DFT results

- bilayer of GaSe-type GaInTe2 (Te-In-Ga-Te from the bottom) on GaSe-type GaInTe2 (Te-Ga-In-Te from the bottom) with its upper layer shifted 1/6 of the cell's long diagonal from AbbA AbbA stacking, sites lettered from the bottom, anions in capitals, AbbA BccB is at 1/3: r2SCAN+rVV10 (remark: not checked against measurements) total energy minus that of the AbbA BccB stacking sequence 54.75 meV per unit cell, interlayer distance between facing atomic planes 3.901 Å, potential step (top vacuum minus bottom vacuum) -3.7 mV
- a bilayer of GaSe-type Ga2SSe (S-Ga-Ga-Se from the bottom) in AbbA AbbA stacking, sites lettered from the bottom, anions in capitals: optB86b-vdW (remark: not checked against measurements; sensitive to the choice of valence shells) total energy minus that of the AbbA BccB stacking sequence 68.63 meV per unit cell, interlayer distance between facing atomic planes 3.790 Å